crystal	space group	functional	result
Rb₂ZnSnSe₄	I-42m	r2SCAN+rVV10 shifted to the HSE06 gap	refractive index at 589 nm (across c) 2.38; refractive index at 589 nm (along c) 2.67
Sc₂FeRuRh₄B₂	P4/mbm	DFT (r2SCAN)	electrons per atom (filled shells, Sc 3d) 1.7; band centre from the Fermi level (filled shells, Sc 3d) -2.74 eV; electrons per atom (filled shells, Fe 3d) 6.4; band centre from the Fermi level (filled shells, Fe 3d) -3.89 eV; electrons per atom (filled shells, Ru 4d) 7.3; band centre from the Fermi level (filled shells, Ru 4d) -3.07 eV
Y₃TiPd₁₂	P4/mmm	DFT (r2SCAN)	permittivity at 633 nm (ε1) 6.9; permittivity at 633 nm (ε2) 23
Y₂Ni₃B₆	Cmmm	DFT (r2SCAN)	nearest neighbours (B–B) 1.74 Å; nearest neighbours (Ni–B) 2.13 Å; nearest neighbours (Y–B) 2.73 Å
Rb3BrF2	Immm	hybrid DFT (HSE06)	calculated least direct gap 5.80 eV; calculated band gap with spin-orbit coupling 5.71 eV
Zr₂AlSi₃	Amm2	DFT (r2SCAN)	shear modulus 94.7 GPa; Young's modulus 227 GPa; Poisson ratio 0.20; density 4.76 g/cm³; hydrostatic bulk modulus 123 GPa; universal anisotropy index 0.40
Y6Sc2Mg	P42/mnm	DFT (r2SCAN)	mean Bader charge (Y) 0.54 e; mean Bader charge (Sc) -1.03 e; mean Bader charge (Mg) -1.15 e
Cs₂SnSbH	P2₁/m	r2SCAN+rVV10	distance to the next valence band 0.41 eV
CaY₂Co	C2/m	DFT (r2SCAN)	elastic constant (C11) 77.9 GPa; elastic constant (C12) 20.5 GPa; elastic constant (C13) 21.2 GPa; elastic constant (C22) 63.9 GPa; elastic constant (C23) 19.9 GPa; elastic constant (C33) 48.5 GPa
Fe2Co	P4/mmm	DFT (r2SCAN)	mean Bader charge (Fe) 0.13 e; mean Bader charge (Co) -0.26 e
TiV₃O₉	Cc	r2SCAN+U	electrons per atom (filled shells, Ti 3d) 1.8; band centre from the valence band top (filled shells, Ti 3d) -5.29 eV; electrons per atom (filled shells, V 3d) 2.9; band centre from the valence band top (filled shells, V 3d) -5.16 eV; electrons per atom (filled shells, O 2p) 4.8; band centre from the valence band top (filled shells, O 2p) -4.38 eV
TaNi₁₂Sn₃	P4/mmm	DFT (r2SCAN)	mean Bader charge (Ta) 1.36 e; mean Bader charge (Ni) -0.25 e; mean Bader charge (Sn) 0.55 e
CaVSbO₆	P-31c	DFT (r2SCAN)	calculated band gap 2.1 eV
Fe2Co3Si	Cmmm	DFT (r2SCAN)	bulk modulus 209 GPa
Fe₂V₂O₇	C2/m	r2SCAN+U	nearest neighbours (V–O) 1.71 Å; nearest neighbours (Fe–O) 2.09 Å
Y₂Ni₃Ru	R-3m	DFT (r2SCAN)	interband ε2 (3 eV) 15; interband ε2 (5 eV) 7.1